First-principles data

[AM05] AuBiCsK (Ama2) (remark: doubtful): harmonic mean of the directional hole effective masses = 1.034 m_0
[r²SCAN+D3(BJ)-ATM] Cs3Li2P2Rb (Pm), uniaxially strained by -3% along [100]: calculated energy gap = 1.43 eV
[HSE] GeHfN4Pb2 (Cm): average volume per atom = 16.3 Å^3/atom
[PET-MAD-S 1.6 (machine-learned potential)] IrNbTa2 (Fm-3m): lowest zone-center optical phonon frequency (negative if imaginary) = 117.3 1/cm
[rVV10] InSbSeTe2 (C2/m), uniaxially strained by +3% along [010]: a-axis length = 19.71 Å, lattice parameter b = 4.391 Å, c-axis lattice parameter = 7.393 Å, density ρ = 5.969 g/cm3, mean nearest-neighbour (NN) spacing = 2.901 Å, min. Se–1NN distance = 2.831 Å
[PET-MAD-S 1.6 (machine-learned potential)] Ge2Mo3SiTi3 (P-62m), uniaxially strained by +2% along [0001] (remark: without LO-TO splitting): ω_max(Γ) = 431 1/cm
[GGA-PBEsol] ordered In0.5Al0.5S (Ima2): Debye temperature (elastic) = 282.7 K
[HSE] Au2GeSe2Te (Imm2): DOS near EF (about ±0.2 eV) = 0.050 states/eV per atom